Calculated properties

[DFT-PBE] MgKSb [No. 129]: lowest optical phonon at the zone centre (negative if imaginary) = 73.55 cm⁻¹
[DFT-PBE] alpha-AlH3, biaxial ε∥ = -0.8%, (0001) plane: lowest optical phonon at the zone centre (negative if imaginary) = 307.1 cm⁻¹
[PET-OMat-S (machine-learned potential)] ZrHf3N4 [No. 139]: lowest optical phonon at the zone centre (negative if imaginary) = 99.02 cm⁻¹
[DFT-r2SCAN] WO3 [No. 63], applied [001]–[100] shear of +4.5%: lowest optical phonon at the zone centre (negative if imaginary) = 71.59 cm⁻¹
[DFT-PBE] Al2GaSb3 [No. 156]: lowest optical phonon at the zone centre (negative if imaginary) = 42.63 cm⁻¹
[GFN1-xTB (tight binding)] Ga5PAs4 [No. 160]: lowest optical phonon at the zone centre (negative if imaginary) = 37.82 cm⁻¹
[PBE+D4] BaK3 [Fm-3m]: lowest optical phonon at the zone centre (negative if imaginary) = 58.74 cm⁻¹
[PET-OMat-S (machine-learned potential)] In4Ta3Zr3 [No. 38]: lowest optical phonon at the zone centre (negative if imaginary) = 50.24 cm⁻¹
[PET-OMat-S (machine-learned potential)] Sn2Ti4CN [No. 164]: lowest optical phonon at the zone centre (negative if imaginary) = 73.31 cm⁻¹
[MACE-MPA-0 (machine-learned potential)] MgAg2C2O6 [No. 148]: lowest optical phonon at the zone centre (negative if imaginary) = 53.08 cm⁻¹
[DFT-PBE] zinc-blende CdSe [F-43m], -1% biaxial strain in the (001) plane: lowest optical phonon at the zone centre (negative if imaginary) = 158.9 cm⁻¹
[PET-OMat-S (machine-learned potential)] NiIr2HfSi4 [No. 6]: lowest optical phonon at the zone centre (negative if imaginary) = 66.19 cm⁻¹